Calculated properties

## aluminum nitride, titanium dopant on an aluminum site adjacent to a zinc dopant on an aluminum site, charge +1, spin 1/2, about Cs symmetry, nucleus: N with 3 Al at 1.90 to 1.91 Å and 1 Zn at 2.21 Å, with the most spin
DD-PBE0 on HSE06 geometries results
¹⁴N isotropic hyperfine coupling constant: 16.2 MHz
¹⁴N anisotropic hyperfine constant b (A∥ = a + 2b): 29.0 MHz
¹⁴N nuclear quadrupole coupling constant: 5.43 MHz
integrated spin magnetization in the atom's Voronoi volume: 0.606 electrons

## gallium nitride, beryllium dopant on a gallium site adjacent to a fluorine interstitial, charge -1, spin 1/2, about Cs symmetry, nucleus: N with 4 Ga at 1.92 to 1.97 Å, 2.75 Å from the atom with the most spin, mean of 2 alike
r2SCAN on HSE06 geometries results
remark: in a test radical the isotropic part was over 25% off the all-electron value
¹⁴N isotropic hyperfine coupling constant: 2.96 MHz
¹⁴N anisotropic hyperfine constant b (A∥ = a + 2b): 1.25 MHz